First-principles data

[MACE-MPA-0 (machine-learned potential)] YBiO2I2, Se_I center (next to 1 Bi, 4 I, 4 O and 4 Y) in a sheet, 1 out of 8: substitution energy = 0.70 eV
[r2SCAN+D3(BJ)] 1T-ZrTe2 (space group P-3m1), Ti substituting for Zr, 1 in 9: substitution energy = 0.82 eV